Calculated properties

Within PBEsol, the (100) surface plane of LaSc$_2$Ga$_4$ (Immm, no. 71) (10.2 Å film) is found to have an electronic density of states near the Fermi level (within about 0.2 eV) of 0.916 states/eV per atom.

The (0001) surface plane of ZrTi$_6$Ge$_4$ (R$\bar{3}$m, no. 166) (7.0 Å film) was studied in HSE12s, where its calculated band gap equals 0.0 eV.

Within PBEsol+DMFT, Ca$_2$RhAgN (P4/mmm, no. 123) is found to have a maximum PM-phase persistent d-shell moment of 0.050 μ_B and an instantaneous d-shell moment (maximum over sites) of 1.154 μ_B.

Within r2SCAN, Hf$_2$ZrTiN$_2$ (Amm2, no. 38) is found to have a lattice constant a of 3.210 Å, a cell parameter along the b axis of 7.535 Å and a length of lattice vector c of 7.338 Å.

The (110) surface plane of Mg$_2$CdN$_2$ (I4/mmm, no. 139) (8.8 Å film) was studied in r2SCAN, where its ionisation energy equals 4.3 eV.

Within DD-r2SCANH, Be$_2$CuGaSe$_4$ (I$\bar{4}$2m, no. 121) is found to have a calculated max. energy gap near E$_F$ of 2.859 eV and a calculated ε(lowest unoccupied) − ε(highest occupied) of 2.859 eV.

Within LDA, As substituting for N (site 2 of 8) in In5Ga2AlN8 (P3m1) (1 in 24) (remark: doubtful: it includes the strain energy of another functional's geometry) is found to have a ΔE$_{sub}$ of 2.6 eV.

Within PBEsol, the (10$\bar{1}$0) surface plane of MnHfSb$_2$ (P$\bar{3}$m1, no. 164) (3.4 Å film) is found to have a surface energy per unit area of 1.2 J m⁻².